DFT results

Crystal & System & Method & Remark & Result \\
\hline
organosilicate glass (SiCOH) with CH3/Si = 2/3 (Si$_{27}$C$_{18}$O$_{45}$H$_{54}$ model) & reaction Si-CH3 + H2 → Si-H + CH4 of one molecule with one Si-CH3 bond, transition state of attack on Si bonded to 3 O and 1 C, at one 1.84 Å bond chosen for a low-energy TS, the leaving C linked to 3 H and 1 Si with angles of 110°, 111° and 112° to that bond & r2SCAN+rVV10 & the glass is a bond-switching model; other bonds change too & attacked-Si Bader charge 3.19 e; Bader charge on the leaving C atom -0.55 e; atoms-in-molecules (AIM) net charge of the molecule's attacking hydrogen -0.51 e; Bader charge on the transferred H atom 0.12 e \\
hydrogenated amorphous silicon carbonitride (SiCN:H) with 39% H (modelled as Si36N22C28H54) & reaction Si-H + H2S → Si-SH + H2 of one molecule with one Si-H bond, at one 1.49 Å bond picked for a low transition state, with the attacked Si bonded to 1 H, 2 N and 1 C, and the leaving H to 1 Si, with the molecule beside it, before it reacts & r2SCAN+rVV10 & the glass is a bond-switching model & attacked-Si Bader charge 2.89 e; Bader charge on the leaving H atom -0.69 e; atoms-in-molecules (AIM) net charge of the molecule's sulfur 0.03 e; Bader charge on the transferred H atom -0.02 e \\